With harmonic transition-state theory on rev-vdW-DF2, we obtain for the reaction Ru(CH2CHCHCH2)(PhEt)* → Ru(CH2CHCHCH2)* + PhEt* on Ru(0001) precovered with 0.6 PhEt per nm² (1.59 nm² cell, PhEt: ethylbenzene) (remark: this method missed its lab check on clean surfaces' barriers; a bond is so stretched that an adsorbate may be little more than its pieces; may be too fast, as any rise to the separated fragments isn't counted) a log10 of the forward rate constant in s⁻¹ (200 °C) of 13.0, a log10 of the forward rate constant in s⁻¹ (300 °C) of 13.1 and a log10 of the forward rate constant in s⁻¹ (400 °C) of 13.1.
Calculations on the reaction Ir(CH2CHCHCH2)(Cp)* → Ir(Cp)* + CH2CHCHCH2* on Ir(211) precovered with 1.6 (Cp) per nm² (surface cell area 1.82 nm²) with harmonic transition-state theory on RPBE//rev-vdW-DF2 (remark: the barrier may be too high, as the path starts above the reactants' lowest state; may be too fast, as any rise to the separated fragments isn't counted) yield a log10 of the forward rate constant in s⁻¹ (200 °C) of 2.9, a log10 of the forward rate constant in s⁻¹ (300 °C) of 4.6, a log10 of the forward rate constant in s⁻¹ (400 °C) of 5.8 and a log10 of the reaction probability per collision from the gas (300 °C, if the layer doesn't block it) of -1.0.